DFT results

S diffusion along the [1-210] symmetric tilt boundary with a (10-11) boundary plane in hcp Ru was studied in DFT-r2SCAN (remark: this method missed its lab check), where its diffusion barrier of the S_RuV_Ru pair along [1-210] equals 2.00 eV, its diffusion barrier of the S_RuV_Ru pair along [10-1-2] equals 2.70 eV, its energy barrier for S interstitial or interstitialcy migration along [1-210] equals 1.10 eV and its energy barrier for S interstitial or interstitialcy migration along [10-1-2] equals 2.67 eV.